Computed values

An In atom (neighbours O at 2.11, 2.15, 2.26 and 2.28 Å; H at 1.76 Å; nearest metal Zn at 3.00 Å; 1.76 Å from the defect) at an O vacancy holding one H (charge +1; as H on metal; the missing O was bonded to 3 In and 1 Zn; nearest metals In at 2.0 Å, In at 2.3 Å, In at 2.5 Å, Zn at 2.6 Å and Zn at 2.6 Å) in amorphous In-Zn oxide (In:Zn = 1:1) was studied in LAK on r2SCAN geometries (remark: such values missed their lab check, which had only other elements; a learned potential made the glass), where its nuclear quadrupole interaction constant C_Q(¹¹⁵In) equals -256 MHz and its EFG asymmetry parameter η equals 0.52. Within ωB97M-V/C-PCM//B3LYP-D4, the aqueous cleavage of the Si-O bond of Si(CH(CH3)2)(OH)2-OSiH3 (a cluster model of a low-k film or a silane's monolayer) by HF with H3O⁺ (explicit solvation by 3 extra waters, 1 molar etchant in preassociated form, associative channel) (remark: this method missed its lab check) is found to have a G_rel of the reactant complex (RC) at 25 °C, with the infinitely separated reactants set to zero of 34.2 kJ mol⁻¹, a first transition-state Gibbs energy referenced to infinitely separated reactants (silicon–fluorine bond formation and 2 hydrogen transfers, 25 °C) of 68.3 kJ mol⁻¹, a G(first intermediate, adduct) − G(separated reactants) at 25 °C of 26.0 kJ mol⁻¹, a ΔG of TS2 vs. separated reactants (H transfer, 25 °C) of 49.1 kJ mol⁻¹, a relative Gibbs energy of the adduct INT2 (25 °C, separated reactants as zero) of 45.2 kJ mol⁻¹ and a G(TS3, H transfer) − G(isolated reactants) at 25 °C of 46.9 kJ mol⁻¹. SiI₃OC(CH₃)(CHC(CH₃)(O)) adsorbed on Ni/Si-terminated NiSi(111) was studied in rev-vdW-DF2 (remark: a lower, chelated state may have been missed), where its change in zero-point vibrational energy (ZPVE) upon adsorption equals -0.01 eV, its q_Bader(ads) equals -1.29 e, its work-function difference between the surface with and without the adsorbate, one adsorbate per 1.54 nm² equals -0.66 eV and its highest harmonic vibrational frequency of the adsorbate equals 3075 cm⁻¹. a rearranged form of bare C54-TiSi2(001), after adsorbing 11.5 H per nm² (periodic surface cell, 1.57 nm² in area) was studied in r2SCAN+rVV10 (remark: a rebuilt layer, which a real surface needn't reach; from a provisional projection), where its bond-averaged ICOHP before surface treatment for the surviving backbonds to Si and Ti of a surface Ti atom to which the treatment attaches 2 H equals -1.89 eV and its mean ICOHP of the unbroken Ti–Si and Ti–Ti backbonds after surface modification (surface Ti bound to 2 of the added H atoms) equals -1.58 eV. Within r2SCAN+rVV10, the reaction OctPO3H2 → C8H18O3P* + H* (by O-H scission; OctPO3H2 = octylphosphonic acid) on pristine Ru(0001) (1.57 nm² of surface per supercell) (remark: crowded by its periodic images) is found to have an O–H separation at the saddle point for the bond that breaks of 1.24 Å, a lower bound on the imaginary frequency of the transition state of 1160 cm⁻¹ and a ZPE correction to the transition-state energy, relative to the separated reactants of -0.27 eV. Siᵢ in alpha-aluminum oxide was studied in hybrid DFT (HSE06) (remark: a lower state may be missing; this method missed its lab check on levels), where its ZPL for capture of a valence-band hole (initial charge state +3) equals 4.14 eV, its lattice relaxation energy for hole capture by the +3 charge state equals 2.38 eV, its emission peak energy for radiative hole capture in charge state +3 equals 1.75 eV and its photoluminescence linewidth at 300 K for recombination of a valence-band hole with the defect in charge state +3 equals 1.01 eV. CCCHCHCC* on Mo(111) was studied in rev-vdW-DF2, where its q_Bader(ads) equals -3.01 e, its work-function difference between the surface with and without the adsorbate, one adsorbate per 1.2 nm² equals -0.04 eV and its highest harmonic vibrational frequency of the adsorbate equals 3047 cm⁻¹. Within DFT (r2SCAN), an O atom (bonded to 3 In and 1 Ga at 1.87 to 2.49 Å) in amorphous In-Ga-Zn oxide (In:Ga:Zn = 10:1:1) (defect-free, quenched sample 4) (remark: such values missed their lab check; a learned potential made the glass) is found to have a ¹⁷O quadrupole coupling C_Q (eQV_zz/h) of 2.97 MHz and an EFG asymmetry parameter η of 0.27.